PBEsol gives antiperovskite Co3SnC a largest atomic moment of 0.47 μB, a magnetisation of 0.31 T, a size of the spin polarisation at Fermi level of 19 % and a lead of parallel spins over the best other order of 11 meV per magnetic atom.

r²SCAN+U gives Fe7O9F3 (P1) a largest atomic moment of 3.92 μB, a magnetisation of 0.28 T and a lead of parallel spins over the best other order of -241.4 meV per magnetic atom.